{"formula": "AuNi2InSb", "sg": "P3m1", "xc": "DFT (r2SCAN)", "heat of formation [eV per atom]": -0.16}
{"formula": "MgHg3S2TeSe", "sg": "No. 6", "xc": "DFT (PBEsol)", "heat of formation [eV per atom]": -0.39}
{"formula": "SrAgBi", "sg": "No. 187", "xc": "DFT (PBEsol)", "heat of formation [eV per atom]": -0.56}
{"formula": "Ba2Au4CuGe3", "sg": "P-4m2", "xc": "DFT (r2SCAN)", "heat of formation [eV per atom]": -0.50}
{"formula": "molybdenum diphosphide (MoP2)", "sg": "No. 12", "xc": "optB86b-vdW", "remark": "doubtful: it includes the strain energy of another functional's geometry", "heat of formation [eV per atom]": -0.53}
{"formula": "Ag4Co", "sg": "No. 72", "xc": "DFT (r2SCAN)", "heat of formation [eV per atom]": 0.27}
{"formula": "FeCo5Mg2", "sg": "No. 139", "xc": "DFT (PBEsol)", "heat of formation [eV per atom]": 0.10}
{"formula": "RuAsP", "sg": "P2/m", "xc": "DFT (r2SCAN)", "heat of formation [eV per atom]": -0.53}
{"formula": "RuCo3GeSi3", "sg": "No. 146", "xc": "DFT (r2SCAN)", "remark": "doubtful: it includes the strain energy of another functional's geometry", "heat of formation [eV per atom]": -0.39}
{"formula": "Fe9Co2Mn", "sg": "No. 123", "xc": "SevenNet-0 (machine-learned potential)", "heat of formation [eV per atom]": -0.09}
{"formula": "CaAl2ZrO6", "sg": "No. 155", "xc": "SevenNet-l3i5+D3(BJ) (machine-learned potential)", "heat of formation [eV per atom]": -3.14}
{"formula": "C40 tantalum disilicide", "observed": "formation enthalpy = -28.5 kcal/mol (hexagonal, 298 K)", "xc": "MS0", "heat of formation [eV per atom]": -0.27}
{"formula": "RuRh2In3", "sg": "No. 123", "xc": "DFT (r2SCAN)", "heat of formation [eV per atom]": -0.36}
{"formula": "Rb2GeBr4", "sg": "No. 139", "xc": "DFT-LDA", "remark": "doubtful: it includes the strain energy of another functional's geometry", "heat of formation [eV per atom]": -1.50}
{"formula": "alpha-AgSbS2", "sg": "C2/c", "case": "started as C2", "observed": "AgSbS2 (phase not stated): formation enthalpy = -103 kJ/mol (298 K, EMF)", "xc": "PET-OMat-S (machine-learned potential)", "heat of formation [eV per atom]": -0.20}
{"formula": "Co4Ni3Ag", "sg": "P2/m", "xc": "DFT (r2SCAN)", "remark": "doubtful: it includes the strain energy of another functional's geometry", "heat of formation [eV per atom]": 0.17}